Compound  Case  Method  Remark  Outward translational energy of desorbed SiHCl2 (estimated, 4.212 eV recoil) [eV]
(110)-oriented Si slab with one Si-H bond per top atom, to which 1.6 HCl per nm² is then added  recoil ejection of SiHCl2 from the surface, kick along the outward normal to the group SiHCl2 as a whole, which has 1 Si-Si bond to the surface and whose Si lies 1.09 Å below the highest atom, 1.25 nm² cell at 0 K  r²SCAN molecular dynamics  not checked against measurements  0.12